First-principles data

HSE06 + spin-orbit coupling run on monoclinic tantalum palladium sulfide (Ta2PdS6) (space group C2/m), p-type transport finished: Seebeck coefficient at 600 K and a carrier concentration of 1e+18 cm⁻³ = 80 μV K⁻¹, Seebeck coefficient at 600 K and a carrier concentration of 1e+19 cm⁻³ = 236 μV K⁻¹, Seebeck coefficient at 600 K and a carrier concentration of 1e+20 cm⁻³ = 166 μV K⁻¹, Seebeck coefficient at 600 K and a carrier concentration of 1e+21 cm⁻³ = 23 μV K⁻¹
HSE06 + spin-orbit coupling run on alpha-Zn3(BO3)(PO4), mobile electrons finished: Seebeck coefficient at 600 K and a carrier concentration of 1e+18 cm⁻³ = -480 μV K⁻¹, Seebeck coefficient at 600 K and a carrier concentration of 1e+19 cm⁻³ = -285 μV K⁻¹, Seebeck coefficient at 600 K and a carrier concentration of 1e+20 cm⁻³ = -114 μV K⁻¹
r2SCAN + spin-orbit coupling run on ilmenite-type ZnSiO3 (space group R-3), p-type transport finished: Seebeck coefficient at 600 K and a carrier concentration of 1e+18 cm⁻³ = 886 μV K⁻¹, Seebeck coefficient at 600 K and a carrier concentration of 1e+19 cm⁻³ = 687 μV K⁻¹, Seebeck coefficient at 600 K and a carrier concentration of 1e+20 cm⁻³ = 489 μV K⁻¹, Seebeck coefficient at 600 K and a carrier concentration of 1e+21 cm⁻³ = 292 μV K⁻¹
HSE06 + spin-orbit coupling run on tetragonal indium molybdenum oxide (In2MoO6) (space group P42/mnm), p-type transport finished: Seebeck coefficient at 600 K and a carrier concentration of 1e+18 cm⁻³ = 681 μV K⁻¹, Seebeck coefficient at 600 K and a carrier concentration of 1e+19 cm⁻³ = 483 μV K⁻¹, Seebeck coefficient at 600 K and a carrier concentration of 1e+20 cm⁻³ = 289 μV K⁻¹, Seebeck coefficient at 600 K and a carrier concentration of 1e+21 cm⁻³ = 130 μV K⁻¹